We ran r2SCAN+rVV10 on rescaled rev-vdW-DF2 geometries on one Zn dopant at a first-layer Ru lattice site of the Ru(0001) slab (remark: the same calculation in rev-vdW-DF2 missed its lab check on pure metals) and found that its substitution energy (Zn taken from solid Zn, Ru returned to solid Ru) is -0.88 eV and its segregation energy (from the like site 4.2 Å deep, negative if this site is favored) is -1.29 eV. When one Ag-for-Si substitution 3.1 Å deep in C54-type TiSi2(111) with Si termination (indexed with a < b < c) is calculated with r2SCAN+rVV10 on rescaled rev-vdW-DF2 geometries (remark: the same calculation in rev-vdW-DF2 missed its lab check on pure metals; the clean surface is partly reconstructed), the substitution energy (Ag taken from solid Ag, Si returned to solid Si) is 1.80 eV and the segregation energy (from the like site 4.4 Å deep, negative if this site is favored) is -0.24 eV. When Ru in place of one Mo atom 5.0 Å below the Si-terminated tetragonal MoSi2(112) surface is calculated with BEEF-vdW on rescaled rev-vdW-DF2 geometries (remark: the same calculation in rev-vdW-DF2 missed its lab check on pure metals), the substitution energy (Ru taken from solid Ru, Mo returned to solid Mo) is 0.04 eV. We ran BEEF-vdW on rescaled rev-vdW-DF2 geometries on H in place of one Rh atom 2.2 Å below the Rh(111) surface (H sits at the side of the vacancy, whose formation is included) (remark: the same calculation in rev-vdW-DF2 missed its lab check on pure metals) and found that its substitution energy (H taken from gaseous ½ H2, Rh returned to solid Rh) is 1.54 eV and its segregation energy (from the like site 4.3 Å deep, negative if this site is favored) is -0.44 eV. When Br in place of one Ir atom 2.2 Å below the Ir(111) surface is calculated with RPBE on rescaled rev-vdW-DF2 geometries (remark: the same calculation in rev-vdW-DF2 missed its lab check on pure metals), the substitution energy (Br taken from gaseous HBr minus ½ H2, Ir returned to solid Ir) is 4.93 eV and the segregation energy (from the like site 4.4 Å deep, negative if this site is favored) is -0.39 eV. When Ti substituting for one Mo atom at a depth of 4.4 Å in Mo(110) is calculated with rev-vdW-DF2 (remark: this method missed its lab check on pure metals), the substitution energy (Ti taken from solid Ti, Mo returned to solid Mo) is -0.91 eV. When Al substituting for one Cu atom at a depth of 3.7 Å in Cu(110) is calculated with r2SCAN+rVV10 on rescaled rev-vdW-DF2 geometries (remark: the same calculation in rev-vdW-DF2 missed its lab check on pure metals), the substitution energy (Al taken from solid Al, Cu returned to solid Cu) is -0.69 eV. We ran RPBE on rescaled rev-vdW-DF2 geometries on one bromine atom incorporated on the nickel sublattice of NiAl at 4.2 Å below the Al/Ni-terminated (110) face (remark: the same calculation in rev-vdW-DF2 missed its lab check on pure metals) and found that its substitution energy (Br taken from gaseous HBr minus ½ H2, Ni returned to ferromagnetic solid Ni) is 5.27 eV. When the Hf_Co defect 3.0 Å beneath the Co/Si-terminated (100) surface of CoSi is calculated with rev-vdW-DF2 (remark: this method missed its lab check on pure metals; the clean slab may be magnetic), the substitution energy (Hf taken from solid Hf, Co returned to ferromagnetic solid Co) is 1.58 eV. When Ge in place of one Si atom in the top plane of the Si-terminated tetragonal WSi2(112) surface is calculated with RPBE on rescaled rev-vdW-DF2 geometries (remark: the same calculation in rev-vdW-DF2 missed its lab check on pure metals), the substitution energy (Ge taken from solid Ge, Si returned to solid Si) is -0.21 eV and the segregation energy (from the like site 4.4 Å deep, negative if this site is favored) is -0.95 eV. When B in place of one Si atom 5.0 Å below the Ni/Si-terminated NiSi(010) surface (axes b < a < c) is calculated with RPBE on rescaled rev-vdW-DF2 geometries (remark: the same calculation in rev-vdW-DF2 missed its lab check on pure metals), the substitution energy (B taken from gaseous BH3 minus 3/2 H2, Si returned to solid Si) is 0.38 eV. When the Ag_Nb defect 4.1 Å beneath the Si-terminated (10-12) surface of NbSi2 is calculated with BEEF-vdW on rescaled rev-vdW-DF2 geometries (remark: the same calculation in rev-vdW-DF2 missed its lab check on pure metals), the substitution energy (Ag taken from solid Ag, Nb returned to solid Nb) is 3.74 eV.